First-principles data

Compound, Method, Height of Zr relative to the top atomic plane of the clean surface [Å], Zr displacement from the ideal lattice site [Å], Zr–Mo NN distance [Å], Bader effective charge of Zr [e], Greatest distance moved by a host atom [Å]
Zr substituting for one Mo atom at a depth of 3.0 Å in Mo(100), rev-vdW-DF2, -3.00, 0.03, 2.77, 1.08, 0.07